Task: estimate the DFT (r2SCAN) result for diffusion of interstitial Mo in diniobium nitride in P-31m.
Answer: QTAIM (Bader) net atomic charge of Mo at the saddle point -0.34 e, Mo magnetic moment at the saddle point 0.0 μB, relaxation volume at the saddle point 21.7 Å3, minimum Mo-N distance at the transition state 2.10 Å and minimum Mo-Nb distance at the transition state 2.21 Å

Q: What does DFT (r2SCAN) give for an O atom (bonded to 1 In, 1 Ga and 1 Zn; to 2 In, 1 Ga and 1 Zn without the defect; 3.35 Å from the defect) at interstitial H (charge -1; as H on metal; nearest metals In at 1.7 Å, Zn at 2.8 Å, In at 3.1 Å, Ga at 3.2 Å and Ga at 3.2 Å) in amorphous 3:2:1 indium-gallium-zinc oxide (remark: not checked against measurements; a learned potential made the glass; usually not the lowest form at this charge; without the cell's charged background, about 0.2 eV higher per unit of positive charge; with the core hole its sign may differ)?
A: The initial-state O 1s core-level shift (CLS) from the mean O binding energy in the defect-free film is 0.14 eV and the initial-state O 1s core-level binding energy shift relative to the same atom in the defect-free structure is -0.33 eV.

Task: estimate the r2SCAN on r2SCAN+rVV10 geometries result for a Si atom (bonded to 3 C and Cl) of intact adsorbed SiMe3Cl on clean (0001) surface of ruthenium (at a coverage of 0.99/nm²) (remark: at best metastable, as a reacted form is lower).
Answer: Bader atomic charge q(Si) in the electronic ground state 2.78 e, q$_{Bader}$(Si) with the core hole (hole charge included) 1.79 e and Bader electron gain ΔN of the adsorbate in response to core ionization (overestimates the transferred charge) 0.52

Task: estimate the r2SCAN on r2SCAN+rVV10 geometries result for the reaction In-O + HF → In-F + H-O of one molecule with one In-O bond in amorphous In2O3 (at one 2.14 Å bond picked as typical, with the attacked In bonded to 6 O, and the leaving O to 3 In at angles of 100° and 118° to the bond) (remark: the same calculation in r2SCAN+rVV10 missed its lab check on reaction energies; a learned potential made the glass; other bonds change too; the search is unsure in glasses with a metal; the molecule falls apart with no barrier; the attacked bond doesn't fully break).
Answer: energy of reaction from the separated gas molecule and glass, negative when energetically favored 0.14 eV

Task: estimate the DFT (r2SCAN) result for a Zn atom (bonded to 4 O; 2.74 Å from the defect) at an O vacancy holding one H (charge -1; as H on metal; the missing O was bonded to 2 In and 2 Zn; nearest metals In at 2.0 Å, Zn at 2.0 Å, In at 2.5 Å, Zn at 2.8 Å and Ga at 3.6 Å) in InGaZnO$_4$ with an amorphous structure (remark: not checked against measurements; a learned potential made the glass; it may ionize in a larger cell; metals trap two of the electrons, and in HSE06 such forms are almost never as stable as charge +1; without the cell's charged background, about 0.2 eV higher per unit of positive charge; with the core hole its sign may differ).
Answer: initial-state Zn 1s core-level shift (CLS) from the mean Zn binding energy in the defect-free film 0.37 eV and initial-state Zn 1s core-level binding energy shift relative to the same atom in the defect-free structure 0.65 eV

Task: estimate the B2GP-PLYP-D3(BJ)//ωB97X-D3(BJ) result for electron-impact cracking of AsH(OH) gas to As(OH)⁺ + H + 2e⁻ (remark: not checked against measurements).
Answer: thermochemical onset at 0 K 11.09 eV

Q: What does DFT (r2SCAN) give for the bcc molybdenum (001) junction containing 6.7 oxygen atoms per square nanometre at the interface (stacking from bottom to top, close-packed rows parallel) (remark: an idealized interface)?
A: The ⟨q$_{Bader}$⟩ of interlayer O is -1.15 e and the shortest oxygen-molybdenum distance is 1.99 Å.

Q: What does r2SCAN+rVV10//rev-vdW-DF2 give for the dissociation of adsorbed CCN into adsorbed C2 and N on the Al/Ni-terminated NiAl(110) surface (remark: not checked against measurements)?
A: The reaction energy at infinite separation of the adsorbed species is -0.54 eV.

Task: estimate the B2GP-PLYP-D3(BJ)//ωB97X-D3(BJ) result for the gas-phase dissociative electron attachment e⁻ + BuPO3H2 → CH3CHCH2CH2P(O)(OH)2⁻ (rearranged) + H (parent molecule: butylphosphonic acid) (remark: not checked against measurements).
Answer: thermochemical onset at 0 K 0.77 eV

Task: estimate the ωB97M-V//ωB97X-D3(BJ) result for gaseous WCl5(C2H4) (name: pentachloro(ethylene)tungsten).
Answer: cation relaxation energy (E$_{relaxed}$ − E$_{neutral}$ geometry) -0.20 eV and energy of the optimised anion relative to the vertically formed anion -0.30 eV

Task: estimate the LAK on r2SCAN geometries result for a Zn atom (bonded to 4 O; to 3 O without the defect; 3.58 Å from the defect) at interstitial H (charge -1; as H on metal; nearest metals In at 1.8 Å, In at 1.9 Å, Zn at 3.1 Å, In at 3.3 Å and Ga at 3.3 Å) in amorphous 4:1:1 indium-gallium-zinc oxide (remark: such values missed their lab check; a learned potential made the glass; usually not the lowest form at this charge).
Answer: nuclear quadrupole coupling constant C_Q of ⁶⁷Zn -17.6 MHz

Task: estimate the ωB97M-V/C-PCM//B3LYP-D4 with no outer waters and a literature proton hydration energy result for the reaction [Cu(NO$_3$)(H$_2$O)$_5$]⁺ ⇌ [Cu(NO$_3$)(OH)(H$_2$O)$_3$] + H$_2$O + H⁺ in aqueous solution (ligand, in any protonation state: nitrate) (remark: the same calculation in ωB97M-V/SMD missed its lab check).
Answer: pK_a at 25 °C 3.1